Simulation summary

## monoclinic GeSi2O6 in C2/c
r2SCAN meta-GGA results
mean atomic volume: 12.8 Å³ per atom

## hexagonal Ti4B2C2O in P63/mmc
r2SCAN meta-GGA results
mean atomic volume: 9.5 Å³ per atom

## tetragonal MoTc2Si in P4/mmm
DFT (PBEsol) results
mean atomic volume: 13.8 Å³ per atom

## monoclinic Ba3LaZr2Ti2N8 in Cm
r2SCAN meta-GGA results
mean atomic volume: 16.6 Å³ per atom

## monoclinic SnMo2O6 in P21/c
r²SCAN+U results
mean atomic volume: 11.8 Å³ per atom

## triclinic NaW2SbO8 in P1
r²SCAN+rVV10 results
mean atomic volume: 13.2 Å³ per atom

## trigonal KZnGa3P4 in P3m1
DFT (PBEsol) results
mean atomic volume: 21.1 Å³ per atom

## trigonal Mn3FeAs4 in P-3m1
r2SCAN meta-GGA results
mean atomic volume: 17.0 Å³ per atom

## tetragonal CdZnSiSe4 in I-4
r2SCAN meta-GGA results
mean atomic volume: 24.9 Å³ per atom

## AgAl3As2Te2 in P-4m2
r²SCAN+rVV10 results
mean atomic volume: 26.3 Å³ per atom

## Cu3Nb2O8 in P-1
r²SCAN+U results
mean atomic volume: 11.5 Å³ per atom

## monoclinic Hg5CdS6 in Cm
HSE06 hybrid DFT results
mean atomic volume: 25.9 Å³ per atom

## monoclinic Zn2I5Cl in P21/m
r²SCANh results
mean atomic volume: 39.1 Å³ per atom

## cubic Ba2FeSbO6 in Fm-3m
r²SCAN+U results
mean atomic volume: 13.3 Å³ per atom

## monoclinic SbNOF6 in P21
r²SCAN+rVV10 results
mean atomic volume: 13.5 Å³ per atom

## tetragonal ZnBiSb in P41212
r2SCAN meta-GGA results
mean atomic volume: 33.0 Å³ per atom